First-principles data

compound  symmetry  functional  result  expt.
Ga2GeO5  Pnnm  HSE06  calculated minimum direct band gap 4.50 eV; calculated band gap in the presence of spin-orbit coupling 4.50 eV; mass per unit volume 4.92 g cm⁻³; signed distance to the hull of all other phases (positive above) -4 meV/atom  density = 4.98 g/cm³
chalcopyrite ZnSiAs2  I-42d  PBEsol, with HSE06's band energies  weighted electron mobility μ(m*_DOS/m_e)^(3/2) 180 cm2/V·s; electron mobility μ_e in the [001] direction 270 cm2/V·s  -
Rh5Pt2  C2/m, no. 12  r2SCAN  total magnetic moment per atom 0.00 Bohr magnetons per atom  -
LaSnF7  P21/c, no. 14  HSE06  BTE-calculated a-axis lattice thermal conductivity κ_L at room temperature at the HSE06 level 1.67 W/mK; κ_lat along the b axis at room temperature from the phonon Boltzmann equation in HSE06 1.88 W/mK; lattice thermal conductivity along the c axis at room temperature (BTE, HSE06) 1.86 W/mK; Λ_50 at room temperature (phonon BTE, HSE06) 21.4 nm; HSE06-BTE average κ_lat at room temperature with no isotope scattering 1.78 W/mK; relative contribution of four-phonon processes to the scattering of heat-carrying modes at room temperature, from the Boltzmann transport equation with HSE06 15.1 %  -
CaHf3N4  R-3m, no. 166  r2SCAN  formation enthalpy -1.89 eV per atom  -
Ni3(PO4)(P2O7)  P21/c  HSE06  mean atomic volume 11.7 Å³/atom  -
rock-salt MgSe  Fm-3m  AMSET without the carriers' screening of phonons (r2SCAN's bands fitted to HSE06's, with spin-orbit coupling)  POP share of the total hole scattering rate at 600 K (pure crystal) 95 %; AMSET p-type PF_best/PF_worst at 600 K and the optimal doping for the best axis 1.0; doping-optimised p-type AMSET power factor along the most favourable axis at 600 K 8.6 μW/(cm K²); AMSET electrical conductivity at 600 K for a hole concentration of 10¹⁹ cm⁻³ 8 S/cm; AMSET-calculated mobility at 600 K for a hole concentration of 10¹⁹ cm⁻³ 5 cm2/V·s  -
Hf3SiO8  I-42m, no. 121  HSE06  calculated bandgap 6.30 eV  -
Mg5(AsO4)3F  P63/m, no. 176  DD-RSH-CAM with spin-orbit coupling  calculated bandgap 8.08 eV  -
Al2WO6  P-31m, no. 162  HSE06  calculated bandgap 3.89 eV  -
Ag2CdSnSeS3  Cm, no. 8  r2SCAN+rVV10, without spin-orbit coupling, averaged at 300 K, over all directions  ⟨m_h*⟩ 0.72 m₀  -
pyrite-type CdS2  Pa-3, no. 205  HSE06  calculated minimum direct band gap 2.45 eV; mass per unit volume 4.58 g cm⁻³; signed distance to the hull of all other phases (positive above) 86 meV/atom  -